Task: estimate the rev-vdW-DF2//r²SCAN+rVV10 result for the etch step (*N)SiF3 + SF4(g) → *N(SF3) + SiF4(g) (SF4 breaking the last Si-N back bond; once the site has reacted with 2 HF; the site also has a dative bond) on (0001) face of beta-Si3N4 carrying 6.0 NH2 and 6.0 NH groups per square nanometer (1.50 nm² surface cell) (remark: not checked against measurements; a better way to the gas may need less; other bonds change too; the reference surface relaxed to a lower form).
Answer: E_des of the gaseous product 0.23 eV

Task: estimate the r²SCAN+rVV10 with HSE06 band edges result for phosphorus in an interstitial position in Bi3SbTe6 (R-3m) (chemically ordered alloy, growth conditions giving the lowest formation energy, Δμ(P) = 0 eV with respect to elemental P) (remark: a lower state may be missing; not checked against measurements).
Answer: defect formation energy at mid-gap 2.08 eV

Task: estimate the RPBE//rev-vdW-DF2 result for Ni(EtCp)2 adsorbed on Ni/Si-terminated NiSi(111) precovered with 5.2 Cl per nm² (1.54 nm² cell) (remark: the same calculation in rev-vdW-DF2 missed its lab check on clean surfaces; the layer rearranges into a higher form than its reference, and a lower one may exist; the search may have missed a lower arrangement of the layer).
Answer: E_ad (negative = bound) 0.64 eV and E_ads − E_ads(clean surface), positive if weaker 1.23 eV

Q: What does DFT (r2SCAN) give for In_Hf defect near the interface between amorphous HfO2 and the amorphous InGaZn4O7 beneath it (2.6 Å from interface 1 in a-HfO2, coordinated by 7 O) (remark: one site in one model; a metastable level in HSE06; involves a charge at which the stack's own anions bond to each other; the same calculation in HSE06 missed its lab check)?
A: The E(+1/0) − E_V, with E_V of amorphous InGaZn4O7 is 0.65 eV.

Q: What does HSE06 on r²SCAN geometries give for an In atom (bonded to 6 O at 2.03 to 2.30 Å) in amorphous In-Ga oxide (In:Ga = 1:1) (defect-free, quenched sample 6) (remark: such values missed their lab check, which had only other elements; a learned potential made the glass)?
A: The ¹¹⁵In NQCC (C_Q) is -252 MHz.

Task: estimate the LC-ωPBE-D3(BJ)/SMD//B3LYP-D4 result for hydrolytic cleavage of the titanium–oxygen bond of the TiO2 model compound Ti(OH)F2-OTi(OH)3 by H3O⁺ in aqueous acid (3 extra explicit H2O, [etchant] = 1 M, hydrolysis pathway) (remark: this method missed its lab check; includes the metal's uptake of water; the metal may hold too few waters; forms with a further bridge, which can be much lower, were left out).
Answer: ΔG of the reactant complex vs. separated reactants (25 °C) -22.5 kJ/mol, ΔG_TS relative to the free reactants for Ti–O bond scission at 25 °C 20.8 kJ/mol and free energy of the product complex with respect to the isolated reactants at 25 °C 8.8 kJ/mol

Task: estimate the PBEsol ΔSCF on r²SCAN+rVV10 geometries result for a Cl atom (bonded to Si and Co of the surface; one of 2 alike) of reacted SnCl4 (split into Cl2Sn (on Co and Si) and 2 × Cl (on Co and Si)) on (111)-oriented CoSi2 with a bare surface ending in the atomic planes Si, Co, Si (adsorbate coverage of 0.91 per nm²) (remark: not checked against measurements; other products may be lower).
Answer: ΔBE(Cl 2p3/2) vs. Cl bonded to Sn in SnCl4(g) (adsorbate-free surface work function Φ added) -2.13 eV

Task: estimate the rev-vdW-DF2//r²SCAN+rVV10 result for AlEt3 adsorbed on fluorinated bixbyite In2O3(111), with 3.4 bridging F per nm² (coverage 0.56 per nm², reacted: its Al on 1 F and 1 O, rearranged, and in the adsorbate 1 Al-C bond opened and 1 C-C bond formed, and in the surface 1 In-F bond opened) (remark: not checked against measurements; electrons probably enter the slab's conduction band, so it's sensitive to the cell and method; counts from the monomer, though the vapour can be largely dimers; other products may be lower).
Answer: energy of reactive adsorption from the gas phase, negative for exothermic adsorption -3.88 eV